Simulation summary

- BaRh2Ge2 in I4/mmm: r2SCAN D(E) averaged from about 0.2 eV below to about 0.2 eV above E_F 0.250 states/eV per atom